Q: What does HSE06-D3(BJ)//r2SCAN+rVV10 with a ωB97M-V cluster correction give for the etch step (*O)3Si(CH3) + H2O(g) → (*O)3Si(OH) + CH4(g) (H2O replacing CH3) on a-SiO2 with Si-CH3 species at an areal density of 4.1 nm⁻² (at the Si atom initially coordinated to three O at 1.61, 1.64 and 1.66 Å and one C at 1.84 Å, breaking the 1.84 Å bond, 1.45 nm² supercell) (remark: not checked against measurements; one patch of a glass that a learned potential made; one site of one small amorphous model)?
A: The ΔE_ads prior to reaction (< 0 when bound) is -0.37 eV.

Q: What does DFT (r2SCAN) give for V_Al migration in tantalum aluminum carbide (Ta2AlC) (space group P63/mmc, no. 194) (self-diffusion)?
A: The defect-induced volume change upon relaxation, lowest-energy state is -1.0 Å3 and the transition-state relaxation volume is 0.9 Å3.

Task: estimate the DFT (r2SCAN) result for an In atom (bonded to 6 O; 3.74 Å from the defect) at interstitial H (charge -1; as H on metal; nearest metals Zn at 1.6 Å, Zn at 1.7 Å, In at 2.7 Å, Zn at 2.7 Å and In at 2.8 Å) in amorphous In-Zn oxide (In:Zn = 1:3) (remark: such values missed their lab check, which had only other elements; a learned potential made the glass; usually not the lowest form at this charge; the sign means little, as η is near 1).
Answer: ¹¹⁵In NMR quadrupolar coupling parameter C_Q 190 MHz and quadrupole asymmetry parameter η 0.99

Task: estimate the transition-state theory on r2SCAN+rVV10 result for the reaction O-H* + Ru(tmm)(CO)3 → O-Ru(CO)3(tmm·H)* (Ru(tmm)(CO)3 = tricarbonyl(trimethylenemethane)ruthenium) at a full inhibitor layer of acetylacetone (enol) (bound by Hacac + OH* → C5H7O2* + H2O; 3.0 per nm²) on hydroxylated monoclinic ZrO2(-111) facet bearing 4.5 bridging OH groups per square nanometer (at a gas pressure of 10 Pa, in a 1.33 nm² simulation cell) (remark: not checked against measurements; from a constrained structure, not a true saddle; with estimated vibrations).
Answer: Arrhenius parameter E_a for the rate constant from the adsorbed state at 250 °C 3.38 eV, log10 of the frequency factor for reaction of the adsorbed molecule in s⁻¹ at 250 °C 13.2, log10[k(250 °C)/s⁻¹] for the adsorbed precursor state reacting -19.3 and log10 of the reactive sticking coefficient at 250 °C -33.4

Task: estimate the ωB97M(2) with measured sublimation enthalpies and rev-vdW-DF2's formation energy of the solid result for the reaction NbI5(g) + 13/4 Si3H8(g) → NbSi2(s) + 5/2 SiH2I2(g) + 21/4 SiH4(g), per NbI5 consumed (remark: the same calculation in ωB97M-V missed its lab check).
Answer: enthalpy change of the reaction at 298 K -3.77 eV

Task: estimate the rev-vdW-DF2 result for scandium chloride (Sc7Cl10) (space group C2/m, no. 12) (remark: has imaginary modes; open d shells are described poorly without a U).
Answer: minimum Cl-Sc distance 2.430 Å and closest Sc–Sc separation 3.109 Å

Task: estimate the hybrid DFT (HSE06) result for Li3Pd (space group Fm-3m) (r2SCAN structure).
Answer: v_F (Fermi-surface average) 10.2 ×10⁵ m/s

Q: What does rev-vdW-DF2 on r2SCAN+rVV10 geometries give for NH3/h-BN (single molecule, free-standing monolayer, vacancy of one N and its three neighbours, 6 rim atoms replaced by O) (remark: r2SCAN+rVV10 missed its lab check on the few such cases measured; partly strain, at r2SCAN+rVV10's lattice constant)?
A: The saddle-point energy for passage through the sheet, referenced to the gas phase is 1.04 eV and the translocation barrier measured from the physisorption minimum is 1.31 eV.

Q: What does DFT (r2SCAN) give for a ruthenium dopant on a carbon site (RuC) in 4H-SiC (substitutional site 2a, coordination number 4 with Si ligands, mean bond length at the site 1.89 Å) (remark: the spin is unsure)?
A: The unpaired electron number in the q = +3 state is 1, the unpaired electron number in the q = +2 state is 2, the unpaired electron number in the q = +1 state is 1, the unpaired electron number in the q = 0 state is 0.0, the unpaired electron number in the q = -1 state is 1 and the unpaired electron number in the q = -2 state is 0.0.

Q: What does transition-state theory on rev-vdW-DF2//r2SCAN+rVV10 give for the reaction [C4H7O]* + Hf(NMe2)4 → NMe2* + [C4H7O]Hf(NMe2)3* (Hf(NMe2)4 = tetrakis(dimethylamido)hafnium) at a full inhibitor layer of butanal (bound by butanal → C4H7O* + H*; 3.8 per nm²), less one molecule per cell, on bare C54-TiSi2(001) slab (at a gas pressure of 10 Pa, in a 1.57 nm² simulation cell) (remark: not checked against measurements; an unconfirmed saddle; the product can fall back, so it assumes a further step that takes 1 s; the slab has a lower form; with estimated vibrations)?
A: The log10 of the net rate per site in s⁻¹ at 150 °C, ignoring competing reactions is -18.3, the log10 of the net rate per site in s⁻¹ at 250 °C, ignoring competing reactions is -18.4 and the log10 of the net rate per site in s⁻¹ at 350 °C, ignoring competing reactions is -18.5.

Task: estimate the scalar-relativistic r2SCAN result for an isolated neutral Se–Y atom pair (lowest state found, a positive value means Y is the positive end of the dipole).
Answer: permanent dipole moment (PDM) at R = 0.7 Å 2.36 D, permanent dipole moment (PDM) at R = 0.8 Å 2.43 D, permanent dipole moment (PDM) at R = 0.9 Å 2.33 D, permanent dipole moment (PDM) at R = 1 Å -0.03 D, permanent dipole moment (PDM) at R = 1.1 Å 0.43 D and permanent dipole moment (PDM) at R = 1.2 Å 0.78 D

Q: What does transition-state theory on r2SCAN+rVV10 with RPBE's prefactor give for a single Co adatom on Co(0001) with Ag in a quarter of its top layer (remark: not checked against measurements; the added element's arrangement is assumed; the prefactor is assumed, and may be tenfold off)?
A: The per-path rate constant for adatom exchange with a surface atom at 25 °C is 2.6e-10 s⁻¹, the per-path rate constant for adatom exchange with a surface atom at 100 °C is 7.9e-06 s⁻¹, the per-path rate constant for adatom exchange with a surface atom at 250 °C is 1.0 s⁻¹ and the per-path rate constant for adatom exchange with a surface atom at 400 °C is 700 s⁻¹.

Q: What does scalar-relativistic MP2 give for an isolated pair of neutral Sr and Sn atoms (lowest electronic state found, classical scattering by the repulsive part of the potential, by centre-of-mass energy) (remark: not checked against measurements)?
A: The σ_m at 100 eV is 5.40 Å², the σ_m at 300 eV is 3.31 Å², the σ_m at 1000 eV is 1.83 Å² and the σ_m at 3000 eV is 0.967 Å².

Q: What does PBEsol (partly with r2SCAN force constants) + T-matrix and Boltzmann transport give for a zirconium dopant on a zinc site (ZrZn) in zinc indium gallium oxide (ZnInGaO4) (space group R3m, no. 160) (ordered structure, +2 charge state, defect concentration 1×10²⁰ cm⁻³, electron-phonon scattering neglected) (remark: the same calculation in r2SCAN missed its lab check on dopants that give free carriers; the defect's scattering is probably a little low; the real, disordered material conducts heat much less well)?
A: The average phonon-defect relaxation rate 1/τ at 0.5 THz, force-constant change only is 0.016 ns⁻¹, the average phonon-defect relaxation rate 1/τ at 1 THz, force-constant change only is 0.23 ns⁻¹, the average phonon-defect relaxation rate 1/τ at 1.5 THz, force-constant change only is 1.4 ns⁻¹, the average phonon-defect relaxation rate 1/τ at 2 THz, force-constant change only is 8.0 ns⁻¹, the average phonon-defect relaxation rate 1/τ at 3 THz, force-constant change only is 26 ns⁻¹ and the average phonon-defect relaxation rate 1/τ at 4 THz, force-constant change only is 33 ns⁻¹.

Task: estimate the LAK + Boltzmann transport with a constant mean free path result for YPtSn (space group Pnma) (r2SCAN structure, axes b < a < c) (remark: not checked against measurements).
Answer: three-axis average of the transverse orbital MR at a field-mean free path product of 100 T nm 2.4 %, three-axis average of the transverse orbital MR at a field-mean free path product of 1000 T nm 52 %, three-axis-averaged longitudinal orbital magnetoresistance at Bλ = 100 T·nm 1.5 % and three-axis-averaged longitudinal orbital magnetoresistance at Bλ = 1000 T·nm 27 %

Task: estimate the ωB97X-D3(BJ) result for gaseous nPr⁻ (singlet, anion of: propyl radical) (remark: the ion is at best metastable).
Answer: zero-point energy correction 2.370 eV